Formula; Space group; System; Method; Substitution energy E_sub [eV]
hexagonal Ir3Co; P-6m2; Ni_Ir (next to 12 Ir), 1 out of 27; GGA-PBEsol; -0.1